DFT results

Crystal & Space group & System & Functional & Remark & Structural relaxation energy of the q = +3 state from the atomic positions of the q = +2 state [eV] & Huang–Rhys factor S for relaxation in charge state +3 from the geometry of charge state +2 & Effective phonon frequency ħΩ for charge state +3 in the +3/+2 configuration coordinate diagram [meV] & Structural relaxation energy of the q = +2 state from the atomic positions of the q = +3 state [eV] & Huang–Rhys factor S for relaxation in charge state +2 from the geometry of charge state +3 & Effective phonon frequency ħΩ for charge state +2 in the +3/+2 configuration coordinate diagram [meV] \\
\hline
monoclinic HfO2 & P21/c & Re on Hf's site, net spin 0 μB at charge +3 and 1 μB at charge +2 & HSE06 & such values missed their lab check & 0.86 & 19 & 36 & 0.93 & 21 & 36 \\